We ran LDA on Ti2InN (P63/mmc) and found that its bulk modulus B_0 is 158 GPa.
When orthorhombic Bi3RuO7 (No. 20) is calculated with r2SCAN, the ΔE_f is -1.2 eV/atom.
When hexagonal Mn3Ge (P63/mmc) is calculated with r2SCAN, by a search for non-collinear orders, the M_tot (noncollinear) is 0.00 μB per formula unit.
When the (001) surface of LaVO4 (I41/a) is calculated with r2SCAN, the surface energy γ is 0.7 J/m².
We ran r2SCAN with independent particles and HSE06's gap, where absorption reaches 1 per μm on CsGaS2-mC16 (gap: HSE06, wavelength: 589, thickness: 500) and found that its photon energy at α = 1 × 10⁴ cm⁻¹ is 4.54 eV.
We ran r2SCAN+rVV10 on orthorhombic Pu2Al3Ge3 (No. 47) and found that its bulk modulus B_0 is 85 GPa.
When the (110) surface of monoclinic Cs3PrO3 (No. 12) is calculated with r2SCAN, the surface energy γ is 0.2 J/m².
When the (101) surface of orthorhombic BaPdBi (No. 62) is calculated with r2SCAN, the surface energy γ is 0.4 J/m².
When monoclinic Ti6C3N2H (No. 12) is calculated with r2SCAN, the ΔE_f is -1.3 eV/atom.
We ran HSE06 on rhombohedral ordered Sb2Te1.5Se1.5 (No. 160) and found that its theoretical minimum direct energy gap is 0.35 eV.
We ran r2SCAN+rVV10 on monoclinic ordered Ta0.5Nb1.5Se (No. 12) and found that its G is 65 GPa and its Young's modulus E is 168 GPa.
We ran r2SCAN+D4 on orthorhombic HfTeSe4 (No. 36) and found that its bulk modulus B_0 is 26 GPa.
When rhombohedral Ni5Cu3 (No. 166) is calculated with r2SCAN, the G is 84 GPa and the Young's modulus E is 220 GPa.
When tetragonal lithium indate is calculated with r2SCAN+rVV10, the ΔE_f is -2.0 eV/atom.
We ran r2SCAN on orthorhombic Y3Ga4 (No. 71) and found that its crystal density is 5.72 g/cc, its energy above the convex hull of competing phases is 1 meV/atom, its atomisation energy per atom is 4.15 eV/atom and its electronic DOS g(E_F) is 0.45 per eV per atom.
When the (110) surface of orthorhombic Ir2SnSb (No. 26) is calculated with r2SCAN+rVV10, the work function is 4.7 eV.